First-principles data

| Formula | Space group | System | Method | Remark | Result |
|---|---|---|---|---|---|
| IrPdCuGa | F-43m | - | rev-vdW-DF2 | without LO-TO splitting | highest optical phonon frequency at Γ 207 cm-1 |
| Al2Pt4ScY | P-6m2 | - | DFT-LDA | doubtful: it includes the strain energy of another functional's geometry | formation energy from the elements -1.17 eV per atom |
| CaSr2O3 | P-3m1 | -1% biaxial strain in the (0001) plane | GW (G0W0@HSE06) | - | calculated lowest direct bandgap 5.926 eV |
| CdPbNa2Cl6 | R3 | +1.5% uniaxial strain along [1-100] | DFT (PBEsol) | - | lowest optical phonon frequency at Γ (imaginary shown as negative) 59.51 cm-1; direction-averaged optical dielectric constant 3.501; long-wavelength index of refraction (isotropic average) 1.871 |